Calculations on TiMoN (I41md) with DFT-LDA yield an electronic DOS in a window of about ±0.2 eV centered on the Fermi energy of 0.871 states/eV per atom. Calculations on MnP-type CrP (-1.5% biaxial strain in the (100) plane) with DFT (PBE) yield an electronic DOS in a window of about ±0.2 eV centered on the Fermi energy of 0.825 states/eV per atom, an energy relative to the unstrained structure of 6.417 meV per atom and an average in-plane stress (σxx + σyy)/2 (tensile > 0) of -5.739 GPa. Calculations on Lu6AuCd (Pm-3) (at 6 GPa) with DFT (PBEsol) yield an electronic DOS in a window of about ±0.2 eV centered on the Fermi energy of 1.152 states/eV per atom. Calculations on indium aluminum antimonide (InAlSb2) (Pmm2, #25) with PBEsol+D3 yield an electronic DOS in a window of about ±0.2 eV centered on the Fermi energy of 0.424 states/eV per atom and a mean Fermi velocity ⟨vF⟩ of 9.543 10⁵ m/s. Calculations on intermetallic FeCo2Ni (P4/mmm, #123) (+2% uniaxial strain along [100], other dimensions held) with DFT (PBE) yield an electronic DOS in a window of about ±0.2 eV centered on the Fermi energy of 0.913 states/eV per atom, a spin polarization around the Fermi energy of -54.24 % and a maximum spin magnetic moment on a single atom of 2.560 μ_B. With vdW-DF, we obtain for Al2NAs (P3m1) an electronic DOS in a window of about ±0.2 eV centered on the Fermi energy of 0.106 states/eV per atom. With optB86b-vdW, we obtain for intermetallic Au2AgIn (Amm2, #38) an electronic DOS in a window of about ±0.2 eV centered on the Fermi energy of 0.320 states/eV per atom. With DFT (PBE), we obtain for Sn2HgSeTe2 (P-3m1) (-1.5% biaxial strain in the (0001) plane) an electronic DOS in a window of about ±0.2 eV centered on the Fermi energy of 0.439 states/eV per atom and an average in-plane stress (σxx + σyy)/2 (tensile > 0) of -0.699 GPa. Calculations on InGaAsSb (R3m, #160) (-1% uniaxial strain along [0001]) with DFT (PBEsol) yield an electronic DOS in a window of about ±0.2 eV centered on the Fermi energy of 0.105 states/eV per atom, an energy relative to the unstrained structure of 0.741 meV per atom and a longitudinal stress in uniaxial tension (+) or compression (−) of -0.842 GPa. Calculations on intermetallic Ti4Co5Ni (P4/mmm, #123) with DFT (PBEsol) (remark: doubtful) yield an electronic DOS in a window of about ±0.2 eV centered on the Fermi energy of 1.145 states/eV per atom and a maximum spin magnetic moment on a single atom of 0.954 μ_B. Calculations on intermetallic Cu4CoPtNi2 (P4/mmm, #123) with vdW-DF yield an electronic DOS in a window of about ±0.2 eV centered on the Fermi energy of 1.221 states/eV per atom, a spin polarization around the Fermi energy of -65.45 % and a maximum spin magnetic moment on a single atom of 1.608 μ_B. With r2SCAN+rVV10, we obtain for tungsten rhenium sulfide (WReS4) (P-6m2, #187) (at 3 GPa) an electronic DOS in a window of about ±0.2 eV centered on the Fermi energy of 0.406 states/eV per atom, a spin polarization around the Fermi energy of 39.72 % and a maximum spin magnetic moment on a single atom of 0.639 μ_B.